MgZn2O3 (I-4m2, #119), aluminum atom occupying a magnesium lattice site (AlMg), under -2.4% of biaxial strain in the (001) plane, 1 in 5 by PBE+rVV10L (remark: doubtful: it includes the strain energy of another functional's geometry) → ΔE_sub -0.43 eV
Y3BiCl12 (Im-3m, #229) by DFT-r2SCAN → cell volume per atom 37.2 Å³ per atom
HfTiN2 (Pmmn, #59), (001) facet, 12.5 Å film by r2SCAN+SOC (remark: doubtful: it includes the strain energy of another functional's geometry) → E_surf 2.97 J/m^2
LaIrGe3 (I4mm, #107) by DFT-PBE → N(E) within ~0.2 eV of EF 0.314 states/eV per atom
NaCl-type ScBi, (110) facet, 8.4 Å film by revPBE → work function 3.65 eV
K2MoO4 (C2/m, #12) by BLYP → calculated band gap 4.34 eV
TiTaSi2 (P-6m2, #187) by DFT-PBEsol → C13 126.5 GPa, C33 353.1 GPa, C44 124.2 GPa, Poisson's ratio from the Hill-averaged bulk and shear moduli 0.327, longitudinal wave velocity of the polycrystalline aggregate 5.759 km/s, speed of sound (shear waves, polycrystal) 2.918 km/s
Ge3Si (R3m, #160), (11-20) facet, 4.0 Å film, hydrogen-capped by DFT-PBEsol → calculated band gap 2.00 eV
LiRuZn2 (Fm-3m, #225), neutral ruthenium-on-lithium antisite defect (RuLi), 32-atom cell by DFT-PBE → N(E) within ~0.4 eV of EF 0.631 states/eV per atom
SnGeS2Se2 (Pm, #6) by r2SCAN+rVV10 → conduction-band effective mass 0.41 m_0
HfS2 (P63/mmc, #194), ultrathin sheet, 4 layers by rVV10 → energy of cleavage 0.38 J/m^2
Cs2PtI6 (Fm-3m, #225), (111) facet, 19.5 Å film by DFT-r2SCAN → ionization potential 5.63 eV
MgZn2CdO4 (Pm, #6) by DFT-PBEsol (remark: doubtful) → ε∞ (isotropic average) 4.886, directionally averaged long-wavelength refractive index 2.210
B2PAs (P-4m2, #115), neutral phosphorus self-interstitial (P_i), 32-atom cell by DFT-r2SCAN → calculated widest gap in the density of states around EF 0.526 eV, calculated highest occupied to lowest unoccupied eigenvalue gap 0.000 eV
TiNbRu2 (P4/mmm), (110) surface, 6.5 Å film by AM05 → work function 4.21 eV
InSb-IV (Cmcm, #63), neutral indium vacancy (VIn) (site 1 of 2), 24-atom cell, In-rich by PET-OMAD-S (machine-learned potential) → defect formation energy 0.79 eV